The V<sub>O</sub> defect in akimotoite (MgSiO<sub>3</sub>) (R-3, no. 148) (in the growth that favours it most) was studied in r²SCAN with HSE06 band edges, where its ΔE<sub>f</sub>(q = +2) with the Fermi energy at the VBM equals -5.61 eV, its ΔE<sub>f</sub>(q = +1) with the Fermi energy at the VBM equals -1.73 eV, its ΔE<sub>f</sub>(q = 0) with the Fermi energy at the VBM equals 2.48 eV, its ΔE<sub>f</sub>(q = -1) with the Fermi energy at the VBM equals 10.05 eV and its ΔE<sub>f</sub>(q = -2) with the Fermi energy at the VBM equals 18.05 eV.
The Li<sub>i</sub> defect in SI<sub>2</sub>O<sub>6</sub> (C2/c, no. 15) (in equilibrium with the phases into which the crystal would decompose) was studied in r²SCAN+rVV10 with HSE06 band edges (remark: further charges may be stable), where its ΔE<sub>f</sub>(q = +1) with the Fermi energy at the VBM equals -0.14 eV and its ΔE<sub>f</sub>(q = 0) with the Fermi energy at the VBM equals 1.94 eV.
The F<sub>O</sub> defect in Ba<sub>4</sub>RhSbO<sub>8</sub> (Cmmm, no. 65) (site 4i at 0 0.16 0, in the growth that favours it most) was studied in r²SCAN with HSE06 band edges (remark: further charges may be stable), where its ΔE<sub>f</sub>(q = +1) with the Fermi energy at the VBM equals -0.60 eV.
Within r²SCAN with HSE06 band edges, interstitial Hg in HgZnS2 (Pmn21) (in the growth that favours it most) (remark: further charges may be stable) is found to have a ΔE<sub>f</sub>(q = +2) with the Fermi energy at the VBM of -0.06 eV and a ΔE<sub>f</sub>(q = 0) with the Fermi energy at the VBM of 2.57 eV.